DFT results

- Bi₂W₂O₉ [Pbcn]: r2SCAN+rVV10 formation energy per atom -2.04 eV per atom
- Cd5OS4 [I-4], temperature: 300: r2SCAN+rVV10 κL along the highest-κ direction at 300 K (r2SCAN, BTE) 5.65 W m⁻¹ K⁻¹, r2SCAN-BTE orientationally averaged lattice thermal conductivity at 300 K in the isotopically pure limit 5.28 W m⁻¹ K⁻¹, 4-phonon to total scattering rate ratio for heat-carrying modes (phonon BTE, r2SCAN, 300 K) 23.0 %, phonon mean free path at which the normalized cumulative κL reaches 0.5 (BTE with r2SCAN, T = 300 K) 95.0 nm, lattice thermal conductivity κa at 300 K from r2SCAN BTE calculations 5.65 W m⁻¹ K⁻¹, κL along b at 300 K (r2SCAN, phonon BTE) 5.65 W m⁻¹ K⁻¹
- YZr₅N₄ [C2/m]: DFT-r2SCAN phonon-limited resistivity at 300 K along the most conductive direction (r2SCAN, with any spin-orbit correction) 29.33 micro-ohm cm
- KCrO₃F [P1]: DFT-r2SCAN volume 16.0 Å³/atom
- GeSiSe₃ [C2/m]: r2SCAN+rVV10 volume 25.2 Å³/atom
- SrIr3Ga2 [P6/mmm]: r2SCAN, for the best-conducting or the mean polarisation (remark: above a zero of ε1 at 5.15 eV that is too damped to count) energy of the lowest-lying plasmon mode for the most conducting or the mean polarization 14.37 eV
- Al₂GeTe [P4̄m2]: HSEsol formation energy per atom -0.25 eV per atom
- MgCdZn₂Se₄ [I4̄2m], (001) facet: DFT-r2SCAN specific surface energy 0.52 J/m2
- Sr3Al2As4 [C2/c], (001) surface: r2SCAN+rVV10 specific surface energy 0.78 J/m2
- InGa₂N₃ [Cmc2₁]: DFT-r2SCAN rigidity modulus 90 GPa, modulus of elasticity 232 GPa
- La₄IrSe₃ [Cmmm]: r2SCAN+rVV10 net spin moment 0.00 μB/atom
- NiVTe2 [P-3m1]: DFT-r2SCAN incompressibility 62 GPa
- MgHg₂Se₂S [Cmc2₁]: r2SCAN+rVV10 incompressibility 55 GPa
- Ti₄Ni₃Ga [R3̄m]: DFT-r2SCAN (remark: the magnetic order is undecided) maximum local moment m_max 0.72 Bohr magnetons, magnetization 0.00 T, absolute DOS spin polarization at EF 0.00 %, magnetic energy difference ΔE = E_other − EFM (lowest-energy other order) -5 meV per magnetic atom
- ScTi₄N₅ [Immm]: DFT-r2SCAN phonon-limited resistivity at 300 K along the most conductive direction (r2SCAN, with any spin-orbit correction) 21.67 micro-ohm cm
- CuGa3As2Te2 [P-4m2]: DFT-HSE06 theoretical smallest direct band-gap energy Eg,dir 0.93 eV
- Ca₃Bi₂V₃O₁₄ [P1̄]: DFT-r2SCAN rigidity modulus 33 GPa, modulus of elasticity 85 GPa
- SrNb₅Se₈ [C2/m]: DFT-r2SCAN rigidity modulus 46 GPa, modulus of elasticity 116 GPa
- Ni₇GaAs₂ [I4/mmm], (001) facet: PET-MAD, on structures that it relaxed and DFT didn't (remark: on the Ni side of (001), nearest to Ni) machine-learned force field (MLFF) energy of side-by-side H₂ dissociation products at MLFF-optimized geometries -2.05 eV
- BaMo₄O₈(PO₄)₂ [I4̄2m]: r2SCAN+U crystallographic density Dx 4.43 g/cm^3
- CaAuIn₂ [Cmcm], (021) facet: r2SCAN+rVV10 specific surface energy 0.97 J/m2
- ZnAl2Te4 [I-4]: TASK theoretical energy gap 2.88 eV
- Mg6AgIn3 [P21/m]: r2SCAN+rVV10 hyperbolic bandwidth 0.00 eV, metric chroma (C*) 1, CIE L* 94, a* 0.00, colour coordinate b* 0.0, lowest principal plasma energy 5.62 eV
- VTe₂ [P6̄m2]: r2SCAN+rVV10, with independent particles film extinction coefficient at 365 nm 2.69, film RI at 365 nm 3.14
- Si2ON2 [Cmc21]: r2SCAN, Reuss's bound at 300 K BR (300 K, r2SCAN) 140.5 GPa
- AuCu3-type ScIn₃: r2SCAN+rVV10, with independent particles film extinction coefficient at 248 nm 3.06, film RI at 248 nm 1.21
- SnGe₃Te₄ [R3m]: r2SCAN+rVV10 lattice thermal conductivity κa at 300 K from r2SCAN BTE calculations 2.51 W m⁻¹ K⁻¹, κL along b at 300 K (r2SCAN, phonon BTE) 2.51 W m⁻¹ K⁻¹, κL,c(300 K) from DFT (r2SCAN) + phonon BTE 2.03 W m⁻¹ K⁻¹, phonon mean free path at which the normalized cumulative κL reaches 0.5 (BTE with r2SCAN, T = 300 K) 10.4 nm, r2SCAN-BTE orientationally averaged lattice thermal conductivity at 300 K in the isotopically pure limit 2.38 W m⁻¹ K⁻¹, 4-phonon to total scattering rate ratio for heat-carrying modes (phonon BTE, r2SCAN, 300 K) 14.4 %
- ZrSnO₄ [P2/c]: DD-r2SCANH with spin-orbit coupling theoretical energy gap 6.23 eV
- Mn₂Al [I4/mmm]: DFT-r2SCAN maximum local moment m_max 3.12 Bohr magnetons, magnetization 0.00 T, absolute DOS spin polarization at EF 0.00 %, magnetic energy difference ΔE = E_other − EFM (lowest-energy other order) -41 meV per magnetic atom
- ZnAl₂O₄ spinel [Fd3̄m]: AMSET without the carriers' screening of phonons (r2SCAN's bands fitted to HSE06's, with spin-orbit coupling) electron mobility at 900 K (AMSET) 13 cm² V⁻¹ s⁻¹, n-type PF_max at 900 K calculated with AMSET 2.3 μW/(cm K²), AMSET thermopower at n = 10¹⁹ cm⁻³ and T = 900 K -282 μV K⁻¹, maximum figure of merit zT under electron doping at 900 K using an assumed lattice thermal conductivity 0.17, second-best-axis μn at 900 K computed with AMSET 13 cm² V⁻¹ s⁻¹, 1/τ_POP (electrons, pure crystal, 900 K) 327.7 per ps
- Na₃NbO₄ [C2/m]: DFT-r2SCAN lattice thermal conductivity κa at 300 K from r2SCAN BTE calculations 2.21 W m⁻¹ K⁻¹, κL along b at 300 K (r2SCAN, phonon BTE) 1.70 W m⁻¹ K⁻¹, κL,c(300 K) from DFT (r2SCAN) + phonon BTE 2.23 W m⁻¹ K⁻¹, phonon mean free path at which the normalized cumulative κL reaches 0.5 (BTE with r2SCAN, T = 300 K) 15.4 nm, r2SCAN-BTE orientationally averaged lattice thermal conductivity at 300 K in the isotopically pure limit 2.03 W m⁻¹ K⁻¹, 4-phonon to total scattering rate ratio for heat-carrying modes (phonon BTE, r2SCAN, 300 K) 16.4 %
- Fe₇PtN₂ [P4/mmm]: Meep, on r2SCAN extinction ratio of the wire grid at 193 nm 18.3 dB, WGP transmittance at 193 nm 30 %